According to r²SCAN, SnZn4Se5 (space group Imm2) (+0.5% biaxial strain in the (001) plane) has a strain energy per atom of 0.208 meV atom⁻¹ and an avg. in-plane stress (+ = tension) of 0.262 GPa.
According to r²SCAN, Ti3InN (space group Pm-3m) (+3% uniaxial strain along [001]) has a strain energy per atom of -4.317 meV atom⁻¹ and a uniaxial stress (tension positive) of -1.381 GPa.
At the r²SCAN+D3(BJ) level, gamma-GaSe (space group R3m) (+3% shear strain between [11-20] and [1-100]) shows a strain energy per atom of 2.682 meV atom⁻¹ and a tangential stress of 1.167 GPa.
At the GGA-PBEsol level, orthorhombic ordered In0.5Ga0.5As0.25Sb0.75 (space group Pmm2) (+2% biaxial strain in the (100) plane, other dimensions held) shows a strain energy per atom of 8.192 meV atom⁻¹ and an avg. in-plane stress (+ = tension) of 2.133 GPa.
According to r²SCAN, wolframite-type MgMoO4 (-3.6% biaxial strain in the (001) plane, other dimensions held) has a strain energy per atom of 31.29 meV atom⁻¹ and an avg. in-plane stress (+ = tension) of -14.06 GPa.
At the r²SCAN level, tetragonal ordered Mg0.5Zn0.5O (space group P4/mmm) (+3% uniaxial strain along [110], other dimensions held) shows a strain energy per atom of 6.499 meV atom⁻¹ and a uniaxial stress (tension positive) of 7.069 GPa.
At the PET-OMAD-S (machine-learned potential) level, WP2 (space group C2/m) (+5.4% shear strain between [100] and [010]) shows a strain energy per atom of 13.74 meV atom⁻¹ and a tangential stress of 5.645 GPa.
At the r²SCAN level, Hf2S (space group P63/mmc) (+2.4% uniaxial strain along [11-20], other dimensions held) (remark: doubtful) shows a strain energy per atom of 7.056 meV atom⁻¹.
At the SevenNet-l3i5 (machine-learned potential) level, Ti2Cr (space group Cmcm) (-1.5% biaxial strain in the (001) plane) shows a strain energy per atom of 3.910 meV atom⁻¹ and an avg. in-plane stress (+ = tension) of -3.005 GPa.
According to MACE-MPA-0 (machine-learned potential), monoclinic Nb5Ga (space group P2/m) (-1.5% uniaxial strain along [100]) has a strain energy per atom of 1.435 meV atom⁻¹ and a uniaxial stress (tension positive) of -1.714 GPa.
According to GFN1-xTB (tight binding), trigonal Ge2Si (space group P-3m1) (+0.75% biaxial strain in the (0001) plane) has a strain energy per atom of 1.207 meV atom⁻¹ and an avg. in-plane stress (+ = tension) of 1.093 GPa.
According to GGA-PBEsol, zinc-blende AlP (space group F-43m) (+1% uniaxial strain along [110]) has a strain energy per atom of 0.772 meV atom⁻¹ and a uniaxial stress (tension positive) of 1.202 GPa.
At the GGA-PBEsol level, rhombohedral ordered In0.6Al0.4Sb0.4As0.6 (space group R3m) (-1% uniaxial strain along [1-100]) shows a strain energy per atom of 0.366 meV atom⁻¹ and a uniaxial stress (tension positive) of -0.564 GPa.
At the GGA-PBEsol level, monoclinic MgCd2SeSTe (space group Cm) (+3% biaxial strain in the (001) plane) shows a strain energy per atom of 8.441 meV atom⁻¹ and an avg. in-plane stress (+ = tension) of 1.573 GPa.
According to GGA-PBEsol, Be3ZnSe4 (space group P-43m) (+0.5% biaxial strain in the (110) plane) has a strain energy per atom of 0.361 meV atom⁻¹ and an avg. in-plane stress (+ = tension) of 0.791 GPa.
At the r²SCAN+SOC level, trigonal FrRbAg2Te2 (space group P-3m1) (+2.25% shear strain between [11-20] and [1-100]) shows a strain energy per atom of 0.994 meV atom⁻¹ and a tangential stress of 0.384 GPa.
According to PET-OMat-S (machine-learned potential), Ag3Ga (space group Pm-3m) (-1.6% biaxial strain in the (111) plane) has a strain energy per atom of 4.184 meV atom⁻¹ and an avg. in-plane stress (+ = tension) of -2.408 GPa.
At the GGA-PBEsol level, tetragonal Ba3In2O6 (space group I4/mmm) (+2% biaxial strain in the (110) plane, other dimensions held) shows a strain energy per atom of 9.376 meV atom⁻¹ and an avg. in-plane stress (+ = tension) of 4.200 GPa.
At the PBEsol+D3 level, orthorhombic KNa2ZnH5 (space group Immm) (-1% biaxial strain in the (001) plane) shows a strain energy per atom of 0.955 meV atom⁻¹ and an avg. in-plane stress (+ = tension) of -0.767 GPa.
According to MS-PBEl, rhombohedral ordered Cd0.2Hg0.4Zn0.4Se (space group R3m) (+2.4% biaxial strain in the (0001) plane) has a strain energy per atom of 8.279 meV atom⁻¹ and an avg. in-plane stress (+ = tension) of 2.007 GPa.
At the PET-OMat-S (machine-learned potential) level, wurtzite GaN (space group P63mc) (-1.2% uniaxial strain along [1-100]) shows a strain energy per atom of 1.609 meV atom⁻¹ and a uniaxial stress (tension positive) of -3.600 GPa.
At the GGA-PBEsol level, AlB3N4 (space group P-43m) (+3% uniaxial strain along [111]) shows a strain energy per atom of 12.17 meV atom⁻¹ and a uniaxial stress (tension positive) of 18.44 GPa.
According to SevenNet-0 (machine-learned potential), B19 WIr (-2.25% biaxial strain in the (010) plane, other dimensions held) has a strain energy per atom of 38.41 meV atom⁻¹ and an avg. in-plane stress (+ = tension) of -19.01 GPa.
At the r²SCAN+D3(BJ) level, hexagonal BaMgPH (space group P63mc) (-1% biaxial strain in the (0001) plane) shows a strain energy per atom of 1.666 meV atom⁻¹ and an avg. in-plane stress (+ = tension) of -1.110 GPa.